PBE gives Y₄AsO₄Cl in P2/m a shear modulus (Hill average) of 55.57 GPa, a Young's modulus (Hill average) of 140.8 GPa and a Poisson's ratio (Hill average) of 0.267.

rigid-ion Morse (force field) gives MgZnSi2O6 in C2/c a shear modulus (Hill average) of 57.56 GPa, a Young's modulus (Hill average) of 144.1 GPa, a highest zone-centre vibration of the computed cell of 1005 cm⁻¹, a Poisson's ratio (Hill average) of 0.251, a longitudinal speed of sound in a polycrystal of 6.923 km/s and a transverse speed of sound in a polycrystal of 3.990 km/s.

SevenNet-0 (machine-learned potential) predicts that Sc₉B₃InSn₂ in P3̄m1 has a shear modulus (Hill average) of 14.50 GPa, a Young's modulus (Hill average) of 40.94 GPa, a highest zone-centre vibration of the computed cell of 496.1 cm⁻¹, an energy of mixing from Sc3BIn and Sc3BSn in the Pm-3m structure of 2.734 meV/atom, a Poisson's ratio (Hill average) of 0.412 and a longitudinal speed of sound in a polycrystal of 4.763 km/s.

SevenNet-l3i5 (machine-learned potential) gives Ir₃Ni₂ in C2/m a shear modulus (Hill average) of 95.49 GPa and a Young's modulus (Hill average) of 254.7 GPa.

PBEsol+U predicts that Ca₂CrWO₈ in I4̄m2 has a shear modulus (Hill average) of 28.92 GPa, a Young's modulus (Hill average) of 77.18 GPa, a highest zone-centre vibration of the computed cell of 967.1 cm⁻¹ and an energy of mixing from CaCrO4 and CaWO4 in the I41/amd structure of 0.983 meV/atom.

Stillinger-Weber (force field) gives ordered Zn₀.₂Cd₀.₈S₀.₈Se₀.₂ in Cm a shear modulus (Hill average) of 38.23 GPa, a Young's modulus (Hill average) of 95.51 GPa, a highest zone-centre vibration of the computed cell of 425.4 cm⁻¹, an energy of mixing from Cd5S4Se and Zn5S4Se in the Imm2 structure of 11.59 meV/atom, a Poisson's ratio (Hill average) of 0.249 and a longitudinal speed of sound in a polycrystal of 4.820 km/s.

PET-OMat-S (machine-learned potential) gives Ni₂Cu₃Al₅ in Cm a shear modulus (Hill average) of 67.85 GPa and a Young's modulus (Hill average) of 172.3 GPa.

PBE predicts that ordered Rb₀.₅K₀.₅ZnF₃ in Fm3̄m has a shear modulus (Hill average) of 33.61 GPa, a Young's modulus (Hill average) of 86.90 GPa, a highest zone-centre vibration of the computed cell of 474.6 cm⁻¹, an energy of mixing from KZnF3 and RbZnF3 in the Pm-3m structure of 1.307 meV/atom, a Poisson's ratio (Hill average) of 0.293 and a longitudinal speed of sound in a polycrystal of 5.194 km/s.